DFT results

compound; space group; case; method; remark; result
TiSi2 (titanium disilicide); Cmcm, orthorhombic; vacancy-assisted Ta migration, substituting for Ti, with an Ti vacancy partner, cell setting a < c < b; DFT-r2SCAN; -; "Bader charge of Ta (in the lowest state) 0.98 e; magnetic moment of Ta (in the lowest state) 0 μB; relaxation volume (in the lowest state) -3.8 Å³; shortest Ta-Si distance (in the lowest state) 2.59 Å; shortest Ta-Ti distance (in the lowest state) 3.33 Å"
adsorbate-free Ta (110) facet; -; "surface Ta atom (bonded to 10 Ta, and to 3 O of the adsorbate; 0.3 Å above the adsorbate-free surface's top heavy atom) beside reacted RuO4 (split into ORu (on Ta) and 3 × O (on Ta)), 0.81 nm⁻² coverage"; r2SCAN on r2SCAN+rVV10 geometries; other products may be lower; "Bader charge of Ta (ground state) 1.33 e; Bader charge of Ta (with the core hole, counting its charge) 0.69 e"
ZrSi2 (zirconium disilicide); Cmcm, orthorhombic; vacancy-assisted Ta migration, replacing Zr, paired with a vacancy on the Zr sublattice, axis lengths c < a < b; DFT-r2SCAN; -; "Bader charge of Ta (at the transition state) 0.44 e; magnetic moment of Ta (at the transition state) 0 μB; relaxation volume (at the transition state) 10.8 Å³; shortest Ta-Si distance (at the transition state) 2.32 Å; shortest Ta-Zr distance (at the transition state) 2.95 Å"
bare β-Ga2O3(010); -; "Ta atom (in Cl4Ta; bonded to 4 Cl, and to 2 O of the surface) of reacted TaCl5 (split into Cl4Ta (on Ga and O) and Cl (on Ga)), coverage 0.73 per nm²"; r2SCAN on r2SCAN+rVV10 geometries; "the surface is metastable, as it has a lower form; other products may be lower"; Bader charge of Ta (ground state) 2.67 e
bare cubic TaN(100), distorted; -; "surface Ta atom (bonded to 4 N, and to Cl of the adsorbate; 0.1 Å above the adsorbate-free surface's top heavy atom) beside reacted SiCl2 (split into ClSi (on N and Ta) and Cl (on Ta)), coverage 0.65 per nm²"; r2SCAN on r2SCAN+rVV10 geometries; "the thin slab distorts; the surface is metastable, as it has a lower form; includes a rearrangement of the slab; other products may be lower"; "Bader charge of Ta (ground state) 2.12 e; Bader charge of Ta (with the core hole, counting its charge) 1.64 e"
ZrB2 (zirconium diboride); P6/mmm, hexagonal; Ta_i diffusion; DFT-r2SCAN; -; "Bader charge of Ta (at the transition state) 0.39 e; magnetic moment of Ta (at the transition state) 0 μB; relaxation volume (at the transition state) 31.4 Å³; shortest Ta-B distance (at the transition state) 2.10 Å; shortest Ta-Zr distance (at the transition state) 2.60 Å"
amorphous Al2O3 layer between (001)-oriented TaN electrodes with an additional 4.8 oxygen atoms per square nanometre; -; "Ta atom (bonded to 5 N at 2.22 to 2.28 Å; 1.8 Å from the defect's centre; 4.4 Å into the electrode from the electrode's outer plane) at an N vacancy (4.4 Å into the electrode from the electrode's outer plane) in a stack"; DFT-r2SCAN; "one small model of the interface; the stack has a lower, rebuilt form"; Bader charge of Ta (ground state) 1.47 e
interstitial Ta in amorphous Ir45Ta55; -; inserted into the largest voids, then relaxed, average over sites; DFT-r2SCAN; a learned potential made the glass; "Bader charge of Ta (at the easiest hop's saddle) 0.83 e; Bader volume of Ta (at the easiest hop's saddle) 15.1 Å³; magnetic moment of Ta (at the easiest hop's saddle) 0 μB; distance from Ta to its nearest atom (at the easiest hop's saddle) 2.52 Å"